First-principles data

Q: What does HSE06 give for substitutional Pb (Pb$_\text{Ge}$) in hexagonal-diamond Ge (P6$_3$/mmc, #194) (1/48 substitution)?
A: The calculated maximum bandgap in the neighbourhood of the Fermi energy is 0.297 eV and the calculated HOMO-LUMO energy gap ΔE$_{HL}$ is 0.297 eV.